PBE run on S4SnTi, two-dimensional (2D) nanosheet, both in-plane lattice constants changed by +2.4% finished: ⟨d_NN⟩ = 2.503 Å, distance between the outermost atomic planes = 2.830 Å, minimum distance from S to its nearest neighbors = 2.469 Å, longest S–X distance (X = first-shell neighbor) = 2.653 Å
PBEsol run on BiSe (P63/mmc), keeping the InSe lattice finished: ⟨d_NN⟩ = 2.912 Å, mean Bi-site bond distance (CN = 6) = 2.912 Å